{"formula": "(100) surface of TiN, initially bare, with 5.6 hydrogen atoms added per square nanometer", "case": "recoil ejection of TiH from the surface, 9.044 eV recoil along the outward surface normal applied to TiH as a unit, bridging ligands included, 4 Ti-N and 3 H-Ti surface bonds, Ti 2.37 Å beneath the topmost atom, 0.71 nm² supercell, T = 0 K, single MD trajectory", "xc": "r2SCAN molecular dynamics", "rise of the TiH (at 8.8 fs) [Å]": 0.510, "rise of the TiH (at 19.3 fs) [Å]": 1.06, "rise of the TiH (at 29.8 fs) [Å]": 1.55, "rise of the TiH (at 41.78 fs) [Å]": 2.02, "rise of the TiH (at 57.89 fs) [Å]": 2.53, "rise of the TiH (at 77.25 fs) [Å]": 3.09}